Simulation summary

compound & system & method & remark & quadrupole coupling C_Q of ²H [MHz] & field-gradient asymmetry η \\
\hline
amorphous InGaZnO$_4$ generated with a cooling rate of 270 K/ps & H atom (of a hydroxyl; nearest O at 0.978 and 1.89 Å; its O has In at 2.15 Å (which has 5 O), In at 2.18 Å (6 O), In at 2.43 Å (7 O)) at interstitial H (charge +1; as a hydroxyl; nearest metals In at 2.6 Å, In at 2.7 Å, In at 2.8 Å, Ga at 2.8 Å and Zn at 2.9 Å) & LAK on r2SCAN geometries & such values missed their lab check, which had only other elements; a learned potential made the glass; includes a lasting rearrangement of the glass & 0.255 & 0.04 \\